Simulation summary

compound	space group	functional	states at the Fermi level [per eV per atom]
YbGaGe	P63/mmc	r²SCAN	0.43
PtTaTe$_2$	#14	r2SCAN+rVV10	0.53
AlCu$_6$Y$_2$	#164	r²SCAN	0.42
Cu$_2$Pd$_5$Sc	#55	r²SCAN	0.25
MnOSb	#129	r2SCAN+rVV10	0.26
AsNdPd	#194	r²SCAN	0.28
LaSi$_3$	#194	r²SCAN	0.34
Al$_2$CuNi$_9$	#123	r²SCAN	0.67
As$_2$Co$_3$Sc	#12	r²SCAN	0.57
Cu$_4$ScTe$_4$	#121	r²SCAN	0.46
Ta2RuTe4	P-1	r2SCAN+rVV10	0.42
TiZn$_3$Zr$_4$	#123	r²SCAN	0.65